Calculated properties

## AlF3 [Pmmn, orthorhombic]
Slack's formula on r2SCAN's elastic constants results
lattice thermal conductivity estimated with the Slack equation at room temperature: 7.6 W m-1 K-1
experiment: AlF3 (phase not stated): thermal conductivity 0.31 W/(m K) (cross-plane, 0.194-0.544 um film on sapphire)

## GaTaO4 [I4_1md, tetragonal]
Slack's formula on r2SCAN's elastic constants results
lattice thermal conductivity estimated with the Slack equation at room temperature: 12.1 W m-1 K-1